DFT (LDA) gives Mg6NiPtPd4 (I4/mmm, tetragonal) (+0.8% uniaxial strain along [001]) an electronic density of states near the Fermi level (within about 0.4 eV) of 0.307 states/eV per atom.
DFT-r2SCAN predicts that La6FeRuBi2 (R3m, rhombohedral) has an electronic density of states near the Fermi level (within about 0.4 eV) of 0.753 states/eV per atom and an ω_max(Γ) of the simulation cell of 201.9 cm^-1.
DFT-HSE06 gives Pt2AgB (Cmmm, orthorhombic) an electronic density of states near the Fermi level (within about 0.4 eV) of 0.257 states/eV per atom.
r²SCAN+rVV10 predicts that Pd2AgAu (P2/m, monoclinic) has an electronic density of states near the Fermi level (within about 0.4 eV) of 0.598 states/eV per atom.
DFT-r2SCAN predicts that Mg3Pt6Co2Ni (C2/m, monoclinic) has an electronic density of states near the Fermi level (within about 0.4 eV) of 0.558 states/eV per atom, a spin polarization near EF of -41.88 %, an ω_max(Γ) of the simulation cell of 361.1 cm^-1, a largest single-site spin moment (m_max) of 2.197 μ_B and a ΔE_mix vs. Cmmm MgPt2Ni and Cmmm MgPt2Co of 6.204 meV atom⁻¹.
DFT-r2SCAN gives Ge2Sc (Fmmm, orthorhombic) an electronic density of states near the Fermi level (within about 0.4 eV) of 0.570 states/eV per atom, an isotropically averaged Drude plasma energy of 6.215 eV and a product of resistivity and electron mean free path, averaged over directions of 10.41 10⁻¹⁶ Ω m².
DFT-HSE06 predicts that SnSi4Ge2C (Pm, monoclinic) has an electronic density of states near the Fermi level (within about 0.4 eV) of 0.092 states/eV per atom, an ω_max(Γ) of the simulation cell of 760.0 cm^-1 and a ΔE_mix vs. Pm SnSi6C and Pm SnGe6C of -5.265 meV atom⁻¹.
DFT-HSE06 predicts that Zr3CuAu2Ga3Sn3 (P-1, triclinic) (-1% biaxial strain in the (010) plane) has an electronic density of states near the Fermi level (within about 0.4 eV) of 0.315 states/eV per atom, an energy relative to the unstrained structure of 2.095 meV atom⁻¹ and a mean in-plane stress (negative in compression) of -1.780 GPa.
mBEEF gives Ba3La3AlGa2Si3 (C2, monoclinic) an electronic density of states near the Fermi level (within about 0.4 eV) of 0.554 states/eV per atom.
DFT-PBEsol predicts that D022 niobium trialuminide has an electronic density of states near the Fermi level (within about 0.4 eV) of 0.179 states/eV per atom and an ω_max(Γ) of the simulation cell of 380.6 cm^-1.
optB86b-vdW gives WRu3Si2 (P4/mmm, tetragonal) an electronic density of states near the Fermi level (within about 0.4 eV) of 0.437 states/eV per atom.
optB86b-vdW predicts that Si2CGe (Fmm2, orthorhombic) has an electronic density of states near the Fermi level (within about 0.4 eV) of 0.079 states/eV per atom.